Ru-Rh compound Ru$_3$Rh (space group R$\bar{3}$m) / PBEsol / lattice parameter a 2.664 Å / cell parameter along the c axis 26.15 Å / D$_{calc}$ 12.59 g/cm3 / mean nearest-neighbour (NN) spacing 2.650 Å
MgCdZn2O4 (space group P3m1), +0.75% biaxial strain in the (0001) plane / PBE0@PBE / calculated minimum vertical band gap 2.089 eV
ordered CaZr$_{0.5}$Ti$_{0.5}$O$_3$ (space group I4/m) / PBE (remark: without LO-TO splitting) / ω$_{max}$(Γ) 799 cm-1
TiMnO$_2$Br$_2$ (space group Pmm2), under uniaxial strain of +2% in the [100] direction / rev-vdW-DF2 / largest local spin magnetic moment μ$_{spin}$ 4.313 Bohr magnetons / strain energy 2.632 meV per atom / uniaxial stress (tension positive) 2.336 GPa
lead bismuth tantalum oxide (Pb$_2$BiTaO$_6$) (space group Fm$\bar{3}$m) / SevenNet-l3i5 (machine-learned potential) / average volume per atom 16 Å^3/atom
silver fluoride (AgF), freestanding sheet / PBEsol / E$_{vac}$ − E$_F$ 7.4 eV
ordered ScCl$_{1.5}$Br$_{1.5}$ (space group R3) / PBE+D3(BJ) / min. optical phonon freq. at Γ (imag. as negative) 62.13 cm-1 / mean electronic dielectric constant ε$_∞$ 3.803 / static refractive index n(0) averaged over directions 1.950 / refractive index difference n$_e$ − n$_o$ -0.198
In$_2$B$_4$N$_3$P$_3$ (space group Cm) / PBE+D3(BJ) (remark: doubtful: it includes the strain energy of another functional's geometry) / formation energy -0.1 eV per atom
ordered W$_{0.25}$Mo$_{0.75}$O$_2$ (space group P$\bar{6}$m2), under uniaxial strain of -2% in the [1$\bar{1}$00] direction / rev-vdW-DF2 / m$_h$* (harmonic average over directions) 0.558 mₑ / strain energy 6.543 meV per atom / uniaxial stress (tension positive) -8.943 GPa
ordered Mg$_{0.5}$Zn$_{0.5}$O (space group Cm), Cm atomic arrangement with 44% mixed pairs / HSE06 (remark: doubtful: it includes the strain energy of another functional's geometry) / E − E(Cm order, 56% unlike pairs) 1.049 meV per atom
HfTiCN (space group R3m), under uniaxial strain of -1.5% in the [0001] direction / PBEsol / DOS near E$_F$ (about ±0.2 eV) 0.289 states/eV per atom / average Fermi velocity 6.741 10⁵ m/s / strain energy 3.311 meV per atom / uniaxial stress (tension positive) -6.576 GPa
lutetium gallium phosphide (Lu$_2$GaP$_3$) (space group P$\bar{6}$m2) / LDA (remark: doubtful: the cell is unstable against strain in DFT) / C11 156.6 GPa / C12 56.15 GPa / C13 59.10 GPa / C33 186.4 GPa / C44 -360.2 GPa